Calculated properties

| Formula | Space group | Functional | Remark | ω_max(Γ) [cm⁻¹] |
|---|---|---|---|---|
| ScGd | Pm-3m | SevenNet-0 (machine-learned potential) | not the ground state; without LO-TO splitting | 128 |